Calculated properties

trigonal In3NPAs (P3m1, trigonal), sulfur-on-phosphorus substitution (S_{P}), 1 in 4 by GGA-PBEsol => mean density of states in a window of roughly ±0.4 eV centred on EF 0.122 states/eV per atom